Crystal & Space group & Case & Theory & Calculated E_gap [eV] \\
\hline
trigonal Al2 Ga1 P2 Sb1 & No. 156 & using the GaAl2P2As cell parameters & HSE06 & 0.7 \\
hexagonal As4 Si3 & No. 176 & - & HSE06 & 0.0 \\
MgSnO2 & P21/m & - & HSE06@PBE & 2.6 \\
orthorhombic S1 Se6 Zn7 & No. 44 & ε_[100] = -1.2%, uniaxial & PBEsol+D3 & 1.5 \\